DFT results

r2SCAN+rVV10 predicts that Ga(C2N3)(CN2) in Pnma has a mass density of 2.18 g/cc, an energy above the convex hull of competing phases of 340 meV per atom and an atomization energy per atom of 5.41 eV/atom. r2SCAN+rVV10 gives Ga3CrTe6 in R-3m an average volume per atom of 28.4 Å³/atom. r2SCAN+rVV10 gives ScAg3Sb2 in P-3m1 a mass density of 7.99 g/cc, an energy above the convex hull of competing phases of 113 meV per atom, an atomization energy per atom of 3.48 eV/atom and a DOS(E_F) of 0.08 per eV per atom. HSE predicts that Zr11P4S24 in C2/m has a theoretical lowest direct bandgap of 0.40 eV. r²SCAN gives Cd2MnO4 in I4/mmm an E_form of -1.46 eV/atom. HSE06+D3 gives MnRuO3(SO4) in P-1 a theoretical E_gap of 1.17 eV. r²SCAN gives W4CrSi3 in I4/mcm a mass density of 13.07 g/cc, an energy above the convex hull of competing phases of -13 meV per atom, an atomization energy per atom of 6.37 eV/atom and a DOS(E_F) of 0.46 per eV per atom. r2SCAN+U+rVV10 predicts that CoHfSnO6 in P2_12_12 has an average volume per atom of 11.0 Å³/atom. r²SCAN gives BaTa4Ni4 in Cmme (spin-restricted) an average volume per atom of 20.8 Å³/atom. r2SCAN+DMFT at 600 K with a fixed double counting, paramagnetic gives Mn3Al2Si in C2/m (double counting: fixed, bands: r2scan, kelvin: 600) an E_g (DMFT, paramagnetic) of 0.0 eV, a maximum single-axis long-lived local moment of the paramagnetic phase from DMFT of 2.20 μ_B and a largest equal-time local moment along one axis in DMFT of 2.68 μ_B. r²SCAN predicts that Co5GaB2 in Immm has a magnetization M of 0.75 μB per atom. r2SCANh predicts that monoclinic samarium oxymolybdate has a mass density of 6.76 g/cc and an energy above the convex hull of competing phases of -61 meV per atom. r²SCAN predicts that TiRu3B2 in P2_1/m has an average volume per atom of 11.3 Å³/atom. QSGW gives bismuth disulfide (BiS2) in C2/m a QSGW direct band gap of 2.14 eV. r²SCAN predicts that BePN2 in C2/m has an E_form of -0.90 eV/atom. r2SCAN+rVV10 predicts that α-hexacelsian (barium aluminum silicate) has a mass density of 3.31 g/cc, an energy above the convex hull of competing phases of 7 meV per atom and an atomization energy per atom of 6.54 eV/atom. Measurements on BaAl2Si2O8 (barium feldspar, C2/c) find a density of 3.37 g/cm³.